Computed values

According to MS1, the neutral Al vacancy (V_Al) (next to 9 Al, 2 La and 1 Rh) in La-Rh-Al compound LaRhAl₁₁ (P1̄, no. 2) (supercell of 26 atoms) has a density of states within about 0.4 eV of the Fermi energy of 0.394 states/eV per atom.

At the r2SCAN meta-GGA level, substitutional Cd on the Ga site (Cd_Ga) in Ba-Mg-Ga compound BaMgGa (P4/nmm, no. 129) (1 out of 8) shows a density of states within about 0.4 eV of the Fermi energy of 0.670 states/eV per atom.

According to r2SCAN meta-GGA, Pt12Pd3Ga (P4/mmm) has a density of states within about 0.4 eV of the Fermi energy of 1.204 states/eV per atom.

According to r2SCAN meta-GGA, In6Sn7 (R-3m) has a density of states within about 0.4 eV of the Fermi energy of 0.470 states/eV per atom.